DFT results

[HISS] triclinic V2Bi4O11 (P-1), neutral O vacancy defect (site 5 of 6), 34 atoms per supercell: computed widest gap in the density of states around EF = 3.078 eV, computed occupied-unoccupied gap = 3.078 eV, total spin moment per cell = 2 μB, maximum spin magnetic moment on a single atom = 1.558 μB
[BLYP] Fe3Al (P63/mmc), (10-11) surface, 9.0 Å film (remark: doubtful: it includes the strain energy of another functional's geometry): γ_surf = 1.63 J/m2
[HSE06 hybrid DFT] rhombohedral ZnHg3CdTe5 (R3m), Sb dopant on a Te site (site 4 of 5), 1 in every 20 substituted: computed widest gap in the density of states around EF = 0.421 eV, computed occupied-unoccupied gap = 0.000 eV
[r2SCAN+D3(BJ)-ATM] hexagonal Ti3SiN2 (P63/mmc), Al dopant on a Si site, 1 in every 8 substituted: density of electronic states g(E) within roughly 0.4 eV on either side of the Fermi level = 0.352 states/eV per atom
[HSE06 hybrid DFT] monoclinic In2Te(100) slab (C2/m), slab thickness = 12.5 Å: work function = 3.98 eV
[r2SCAN meta-GGA] Hf4Se, (100) film, about 8 Å thick, with Zr for the outermost Hf: work function = 3.09 eV
[r2SCAN+rVV10] hexagonal molybdenum ditelluride (MoTe2) (P-6m2) (remark: doubtful): effective mass of electrons = 0.55 m_0
[HSE06 hybrid DFT] Ag4Al3 (C2/m), (110) surface, 8.3 Å film: computed band gap = 0.00 eV